crystal; symmetry; system; functional; result
tetragonal CaRhSiN (100); P4/nmm, tetragonal; 5.8 Å film; MACE-MPA-0 (machine-learned potential); surface formation energy 1.32 J m-2
tetragonal Ba₂SrZn; P4/mmm, tetragonal; neutral native zinc interstitial, 32-atom cell; v2-sregTM; average DOS within approximately ±0.4 eV of the Fermi level 1.133 states/eV per atom
monoclinic ordered In₀.₆Al₀.₄P (010); Cm, monoclinic; 6.1 Å film; r2SCAN+D4; surface formation energy 0.98 J m-2
rhombohedral Rb₃KIn₄Sb₄H₄; R3m, rhombohedral; -; PET-OMat-S (machine-learned potential); "stiffness matrix element C44 6.65 GPa; largest normal-mode wavenumber at the simulation cell's Brillouin-zone center 1354 1/cm; ΔH_mix relative to KInSbH (R3m) and RbInSbH (R3m) 0.251 meV atom⁻¹; Poisson's ratio (Voigt–Reuss–Hill average) 0.277; vL (polycrystal) 2.868 km/s; S-wave velocity of the polycrystalline material 1.592 km/s"